Ir(111) slab with a p(2×2) array of O adatoms in threefold fcc positions (¼ monolayer), surface Ir atom (bonded to 9 Ir, and to Cl of the adsorbate; 1.2 Å below the adsorbate-free surface's top heavy atom; one of 2 alike) beside reacted SiHCl3 (split into Cl2Si (on Ir and O), H (on O) and Cl (on Ir)), coverage 0.98 per nm² | RPBE ΔSCF on r2SCAN+rVV10 geometries (remark: its lab check passed, but had no case like this; other products may be lower) | BE(Ir 4f7/2) relative to the Fermi edge with single-line experimental calibration: 60.51 eV | binding energy offset of the iridium 4f7/2 photoemission peak from the substrate's own peak: -0.29 eV